Simulation summary

| crystal | space group | theory | DOS near EF (about ±0.2 eV) [states/eV per atom] |
|---|---|---|---|
| Li5CdCu4 | Cmmm | PBEsol | 0.290 |